First-principles data

AuRhTa (I4mm, no. 107) was studied in vdW-DF2, where its average DOS within approximately ±0.2 eV of the Fermi level equals 0.585 states/eV per atom and its mean carrier speed at the Fermi energy equals 3.723 10⁵ m/s.
Within PBEsol, BiIn (P2/m, no. 10) (P2/m-ordered, unlike-pair fraction 42%) (remark: doubtful) is found to have a ΔE relative to the P2/m ordered structure (50% unlike pairs) of 13.60 meV per atom.